{"compound": "first intermediate in the aqueous cleavage of the Si-Si bond of Si(SiH3)F2-SiH3 (a cluster model of silicon) by F⁻ with NH4⁺", "system": "3 further explicit waters, etchant at 1 mol/L, its parts already together, associative path; at this point: adduct", "method": "B3LYP-D4/C-PCM", "Si–Si(leaving group) distance [Å]": 2.356}